NiMgK₂Si₂O₇ in P312 | r2SCAN+U | energy of formation -2.60 eV per atom